DFT results

[r²SCAN] monoclinic La4PtAu3Ge8 [Cm, No. 8]: density = 9.106 g/cm³, mean distance to the nearest neighbour = 2.677 Å, lattice constant a = 8.953 Å, lattice constant b = 8.922 Å, lattice constant c = 9.067 Å, β of the conventional cell = 104.5 °
[HSE] monoclinic AgZnGaS3 [Cm, No. 8], (010) facet, 5.7 Å thick layer: surface energy = 0.40 J/m2
[r²SCAN+SOC] orthorhombic Au5Ag [Amm2, No. 38], neutral B_{i} defect, supercell size: 36 atoms, chemical potential limit: Ag-rich (remark: doubtful: it includes the strain energy of another functional's geometry): defect formation energy = 1.25 eV
[HSE] tetragonal Al4PAs2Sb [I-42m, No. 121], (100) facet, 11.5 Å thick layer: mean distance to the nearest neighbour = 2.439 Å, distance between the film's outermost nuclei = 9.508 Å, shortest distance between two atoms = 2.379 Å
[HSE] rhombohedral Na2InBiI6 [R3, No. 146], neutral In_{Na} defect (site 1 of 2), supercell size: 40 atoms, reference: pure elements (remark: doubtful: it includes the strain energy of another functional's geometry): defect formation energy = 1.96 eV
[GGA-PBEsol] YPdAu4 [R3m], Li substituting for Au (6-fold site), 1 in 16: density of states within about 0.4 eV of the Fermi level = 0.396 states/eV per atom
[GGA-PBEsol] orthorhombic SmSeO3Cl [Pnma, No. 62], (010) facet, 3.6 Å thick layer: ionization energy = 6.22 eV
[r²SCAN] tetragonal Hf4CuGa [P4/mcc, No. 124], neutral Vac_{Hf} defect, periodic cell with 24 atoms: mean outward shift of the defect site's first shell of neighbours = -0.071 Å, largest shift of a host atom = 1.110 Å
[GGA-PBEsol] tetragonal MgSc2Ni [P4/mmm, No. 123], (110) facet, 4.5 Å thick layer: work function = 3.37 eV
[GGA-PBEsol] V5Mo4Rh [P4/mmm]: lowest optical phonon at the zone centre (negative if imaginary) = 52.73 cm⁻¹
[r²SCAN+rVV10] chalcopyrite CdGeAs2, In_{Cd} defect, substituted fraction x = 1/10 (remark: doubtful): substitution energy = 0.45 eV
[GGA-PBEsol] TaRh3, (0001) film, about 11 Å thick: density of states within about 0.2 eV of the Fermi level = 0.966 states/eV per atom
[r²SCAN] trigonal HfOsP [P31m, No. 157]: lattice constant a = 6.384 Å, lattice constant c = 3.825 Å
[r²SCAN] tetragonal In8Al [I4/mmm, No. 139], (100) facet, 5.1 Å thick layer: work function = 4.19 eV
[HSE] triclinic KAgCdSe2 [P-1, No. 2], Bi_{Se} defect, substituted fraction x = 1/12: lattice constant a = 5.935 Å, lattice constant b = 7.229 Å, lattice constant c = 7.379 Å, mean distance from the doped site to its 3 nearest neighbours = 2.897 Å, change in volume per atom = 0.996 %
[SOGGA] triclinic In5AlAs2Sb4 [P1, No. 1], neutral Vac_{Sb} defect (site 4 of 4), periodic cell with 36 atoms: calculated gap between filled and empty levels = 0.000 eV
[PET-OMat-S (machine-learned potential)] hexagonal CaYPt4In2 [P-6m2, No. 187], (11-20) facet, 4.5 Å thick layer: surface energy = 0.94 J/m2
[PET-MAD-S 1.6 (machine-learned potential)] hexagonal V2AlN [P63/mmc, No. 194], neutral Al_{V} defect, supercell size: 32 atoms, reference: pure elements: defect formation energy = 1.02 eV
[MACE-MPA-0 (machine-learned potential)] tetragonal Ag9Cu [P4/m, No. 83], (110) facet, 9.0 Å thick layer: surface energy = 0.90 J/m2
[vdW-DF3-opt2] AgBiF4 [P4/mmm], (101) surface, 6.5 Å film (remark: doubtful: it includes the strain energy of another functional's geometry): surface energy = 0.39 J/m2
[r²SCAN+rVV10] orthorhombic ZrVNi [Amm2, No. 38], neutral Va_{Zr} defect (next to 5 Ni, 7 V and 4 Zr), supercell size: 36 atoms, reference: pure elements: defect formation energy = 3.36 eV
[GGA-PBEsol] hexagonal Ti2Co3Ge [P63/mmc, No. 194], Al_{Ge} defect, substituted fraction x = 1/6: substitution energy = 0.49 eV
[r²SCAN] cubic Ca3Ru4Ge4 [I-43m, No. 217], Zn_{Ge} defect, substituted fraction x = 1/12: density of states within about 0.4 eV of the Fermi level = 0.521 states/eV per atom
[HSE] tetragonal Ta2WSi2 [P4/mbm, No. 127], neutral Vac_{Ta} defect, supercell size: 30 atoms, reference: pure elements (remark: doubtful: it includes the strain energy of another functional's geometry): defect formation energy = 1.88 eV
[r²SCAN+D4] Sr2NF [Fd-3m], (001) surface, 10.6 Å film: surface energy = 0.60 J/m2
[r²SCAN+D3(BJ)-ATM] monoclinic Cs2HfF4Cl2 [C2/m, No. 12], Te_{Cl} defect, substituted fraction x = 1/8 (remark: doubtful: it relaxed to a cell whose proportions differ from the given one's by over 8%): net spin moment of the cell = 1 μB, largest spin moment on one atom = 0.602 μB
[r²SCAN] ZrPd7As2 [I4/mmm]: density of states within about 0.2 eV of the Fermi level = 0.410 states/eV per atom
[BEEF-vdW] Pt5Cu3 [R-3m]: bulk modulus = 185 GPa
[vdW-DF] tetragonal Fe2ZnAl [I4/mmm, No. 139]: density of states within about 0.4 eV of the Fermi level = 0.709 states/eV per atom, spin polarisation near the Fermi level = -56.37 %, largest spin moment on one atom = 2.121 μB
[GGA-PBEsol] Mn3Co [I4/mmm], (100) surface, 3.5 Å film: net moment = 3.19 μB/atom
[GGA-PBEsol] monoclinic Y2InAlN4 [Pm, No. 6], neutral Vac_{Y} defect (site 1 of 2), supercell size: 32 atoms, reference: pure elements: defect formation energy = 9.79 eV
[r²SCAN] monoclinic Ca3Co4Ga2 [C2/m, No. 12]: energy of formation = -0.14 eV/atom